Simulation summary

r²SCAN run on Sc2AlF9 [P-3m1], (0001) plane strained biaxially by -0.8% finished: strain normal to the (0001) plane = 1.015 %
r²SCAN run on PdAuIn2 [P-3m1], (0001) plane strained biaxially by +1.5% finished: strain normal to the (0001) plane = -1.045 %
rev-vdW-DF2 run on MoSeTe [R3m], (0001) plane strained biaxially by -3% finished: strain normal to the (0001) plane = 2.033 %
r²SCAN run on Mg2SeTe [P3m1], -1.5% biaxial strain in the (0001) plane finished: strain normal to the (0001) plane = 1.258 %
r²SCAN+rVV10 run on TiSTe [P-3m1], -3% biaxial strain in the (0001) plane finished: strain normal to the (0001) plane = 1.716 %
r²SCAN run on Ba2NF [R-3m], (0001) plane strained biaxially by +2.4% finished: strain normal to the (0001) plane = -2.379 %
HSE run on Cd2Mg3S2Te3 [R3m], (0001) plane strained biaxially by -1% finished: strain normal to the (0001) plane = 0.761 %
r²SCAN run on Ni2PtAg3Bi6 [R-3], +1% biaxial strain in the (0001) plane finished: strain normal to the (0001) plane = -1.053 %
r²SCAN run on MgYScHfO6 [R3], (0001) plane strained biaxially by -2.4% finished: strain normal to the (0001) plane = 1.980 %
r²SCAN run on Si2CGe [P3m1], +0.8% biaxial strain in the (0001) plane finished: strain normal to the (0001) plane = -0.262 %
r²SCAN run on Mg2Y2LuIn [P-3m1], (0001) plane strained biaxially by +0.75% finished: strain normal to the (0001) plane = -0.177 %
r²SCAN run on Sc2PbTiO6 [R3], (0001) plane strained biaxially by +1.2% finished: strain normal to the (0001) plane = -1.039 %
r²SCAN run on In4As3Sb [R3m], (0001) plane strained biaxially by -0.5% finished: strain normal to the (0001) plane = 0.295 %
r²SCAN+D3(BJ) run on CdI2-type tin(IV) selenide, (0001) plane strained biaxially by -1.5% finished: strain normal to the (0001) plane = 1.245 %
r²SCAN run on Ti6N [P-31m], (0001) plane strained biaxially by +1.5% finished: strain normal to the (0001) plane = -0.898 %
r²SCAN run on SnGeSSe [R3m], +4.5% biaxial strain in the (0001) plane finished: strain normal to the (0001) plane = -6.729 %
r²SCAN+D3(BJ) run on GaSnSe3 [P-31m], (0001) plane strained biaxially by +1.5% finished: strain normal to the (0001) plane = -0.838 %
r²SCAN run on Al2BAs3 [P3m1], +1% biaxial strain in the (0001) plane finished: strain normal to the (0001) plane = -0.414 %
r²SCAN+D3(BJ) run on 3R-tantalum(IV) sulfide, (0001) plane strained biaxially by -1% finished: strain normal to the (0001) plane = 0.219 %
r²SCAN+D3(BJ) run on ZrS2 (zirconium(IV) sulfide) [R-3m], (0001) plane strained biaxially by -1% finished: strain normal to the (0001) plane = 0.496 %
HSE run on ZrSiC2 [P63mc], (0001) plane strained biaxially by -2.25% finished: strain normal to the (0001) plane = 1.131 %
HSE run on KMg4Sb3 [R-3m], (0001) plane strained biaxially by +1% finished: strain normal to the (0001) plane = -0.538 %
r²SCAN+D3(BJ) run on TiS2 [P63mc], +0.8% biaxial strain in the (0001) plane finished: strain normal to the (0001) plane = -0.382 %
r²SCAN run on Ir4NiSi2 [R-3m], (0001) plane strained biaxially by +1.5% finished: strain normal to the (0001) plane = -1.175 %
r²SCAN run on Cd2SSe [R3m], (0001) plane strained biaxially by +1.5% finished: strain normal to the (0001) plane = -1.336 %
r²SCAN run on SnGeSiO6 [P312], (0001) plane strained biaxially by -4.5% finished: strain normal to the (0001) plane = 3.733 %
r²SCAN run on 2H-silver aluminum oxide, (0001) plane strained biaxially by -1% finished: strain normal to the (0001) plane = 0.265 %
r²SCAN run on SnHfO3 [R3m], -1.5% biaxial strain in the (0001) plane finished: strain normal to the (0001) plane = 1.524 %
r²SCAN run on InGa2P3 [P3m1], (0001) plane strained biaxially by +0.8% finished: strain normal to the (0001) plane = -0.383 %
r²SCAN+D3(BJ) run on WSTe [R3m], (0001) plane strained biaxially by -0.5% finished: strain normal to the (0001) plane = 0.289 %
r²SCAN run on Ba2ZnH6 [P-3m1], (0001) plane strained biaxially by +1.2% finished: strain normal to the (0001) plane = -0.571 %
r²SCAN run on GeSi3 [P3m1], (0001) plane strained biaxially by +2.4% finished: strain normal to the (0001) plane = -0.606 %